Computed values

Formula & Functional & Remark & Result \\
\hline
F-43m ScPdSb(100) on P42/ncm AuBr(001) & r2SCAN+rVV10 & - & work of separation W_sep 0.37 J/m²; shortest nearest-neighbor distance across the interface 2.91 Å; interface dipole potential 0.05 eV \\
RhGe on top of GaP(110) & r2SCAN with HSE06 band edges & this method failed a lab check: a barrier's change between two contacts on one III–V crystal; this method failed a lab check: a barrier's change between two nitrides or other such compounds on Si or Ge & n-type SBH 1.24 eV; p-type SBH 1.00 eV \\
monolayer SnS2 on ZrC(100) & r2SCAN+rVV10 & the sheet didn't stay whole & rigid work of separation 1.027 J/m²; interlayer distance 2.731 Å; contact work function 4.052 eV; VL shift on addition of the two-dimensional layer 1.073 eV \\
Cmc21 Y3GaO6(110) on Pnma TaVO5(100) & r2SCAN+rVV10 with HSE06 band edges & - & valence-band edge of Y3GaO6 above that of TaVO5 0.73 eV; conduction-band edge of Y3GaO6 above that of TaVO5 2.67 eV \\